Computed values

Task: estimate the PET-OMAD-S (machine-learned potential) result for B2NSb (R3m) (remark: without LO-TO splitting).
Answer: highest-frequency Γ mode without LO–TO splitting 1087 cm⁻¹

Q: What does vdW-DF3-opt1 give for L12 Ag3Mg (remark: without LO-TO splitting)?
A: The highest-frequency Γ mode without LO–TO splitting is 219 cm⁻¹.

Task: estimate the GGA-PBEsol result for HfThBr8 (I-4m2) (remark: without LO-TO splitting).
Answer: highest-frequency Γ mode without LO–TO splitting 216 cm⁻¹

Q: What does r2SCAN meta-GGA give for Ti4MoCo3 (P4/mmm) (remark: without LO-TO splitting)?
A: The highest-frequency Γ mode without LO–TO splitting is 333 cm⁻¹.

Q: What does r2SCAN meta-GGA give for OsSi2 (P4/mmm) (remark: without LO-TO splitting)?
A: The highest-frequency Γ mode without LO–TO splitting is 583 cm⁻¹.

Q: What does optB88-vdW give for SrPb2O2I2 (C2/m) (ε_biax = +3% in the (001) plane) (remark: without LO-TO splitting)?
A: The highest-frequency Γ mode without LO–TO splitting is 382 cm⁻¹.

Q: What does PET-OMAD-S (machine-learned potential) give for SrPtMg2Si (I4mm) (remark: without LO-TO splitting)?
A: The highest-frequency Γ mode without LO–TO splitting is 325 cm⁻¹.

Task: estimate the GGA-PBEsol result for Sn6S5Se (P-3m1) (constrained to the Pb6S5Se lattice) (remark: without LO-TO splitting).
Answer: highest-frequency Γ mode without LO–TO splitting 205 cm⁻¹